Computed values

cubic barium scandium rhodium oxide (Ba2ScRhO6) [Fm-3m]
functional: r2SCAN meta-GGA
magnetic polarization J: 0.17 T
spin polarization ratio at the Fermi level: -100 %

trigonal thallium strontium plutonium bromide (TlSrPuBr6) [P-31c]
functional: r2SCAN+U
magnetic polarization J: 0.16 T

InTiVI6 [C2]
functional: r2SCAN+U+rVV10
magnetic polarization J: 0.14 T

monoclinic copper nickel iron oxide (CuNiFe4O8) [C2/m]
functional: r2SCAN+U
magnetic polarization J: 0.24 T

tetragonal lanthanum scandium antimonide (LaScSb) [P4/nmm]
functional: r2SCAN+rVV10
magnetic polarization J: 0.13 T
spin polarization ratio at the Fermi level: 58 %

CuMnAm2O6 [P21/c]
functional: r2SCAN+U
magnetic polarization J: 1.41 T
spin polarization ratio at the Fermi level: 100 %

orthorhombic NiRhPd14 intermetallic [Amm2]
functional: r2SCAN meta-GGA
magnetic polarization J: 0.40 T
spin polarization ratio at the Fermi level: -70 %

FePt3Zn [C2/c]
functional: r2SCAN meta-GGA
magnetic polarization J: 0.64 T
spin polarization ratio at the Fermi level: -19 %